crystal	symmetry	system	functional	remark	result	observed
PbxIn1−xTe (x = 0.233)	#225	randomly mixed alloy	r2SCAN+rVV10	-	mean nearest neighbour distances (Pb–Te) 3.19 Å; mean nearest neighbour distances (In–Te) 3.12 Å	-
tetragonal Cr2B(100)	-	terminated by Cr over Cr	r2SCAN meta-GGA	-	work function 4.28 eV	Cr2B (phase not stated): work function = 2.58 eV (298 K)
TaNb2B4(101)	#71	terminated by B over Nb	r2SCAN meta-GGA	-	outer atoms move out from slab middle (B) -0.15 Å	-
Cu3POSe3	#8	nitrogen-on-oxygen substitution (N_O), under the most favorable growth conditions for the defect	r2SCAN with HSE06 band edges	-	formation energy with Fermi level in mid gap 0.81 eV	-
Ta3SiN4	Pm-3m	(210) surface, ending in TaSiN2 over Ta2N2 and, on the other side, ending in Ta2N2 over TaSiN2	r2SCAN meta-GGA	-	mean tensile surface stress averaged over directions 5.9 N/m	-
beta-Si3N4	P63/m	Mg on Si's site next to Mg on Si's site	HSE06 hybrid DFT	the host may rearrange around Mg_Si–Mg_Si(+1); a lower state of Mg_Si–Mg_Si(+1) may be missing; shallow levels aren't counted	highest stable charge 1 e	-
RhSn2(100)	#140	terminated by Sn over Rh	r2SCAN meta-GGA	-	outer atoms move out from slab middle (Sn) 0.01 Å	-
tetragonal SrTiO3	#140	chlorine diffusing interstitially, 1+ charge state	HSE06 hybrid DFT	-	migration barrier (in all three dimensions) 1.65 eV	-